DFT results

At the a learned potential, on slabs that it relaxed and DFT didn't level, triclinic CsRbZn8Sb2Te6O32 [P-1, #2] shows an area-weighted surface energy of the Wulff shape (MLIP-relaxed slabs, no DFT relaxation) of 0.95 J m⁻², an area fraction of the dominant facet family in the Wulff shape (MLIP-relaxed slabs, no DFT relaxation) of 21 %, an equilibrium morphology flatness from MLFF-optimised slabs without DFT re-optimisation of 1.15, a Wulff shape elongation (MLIP-relaxed slabs, no DFT relaxation) of 1.35 and a Wulff shape sphericity (MLIP-relaxed slabs, no DFT relaxation) of 0.91.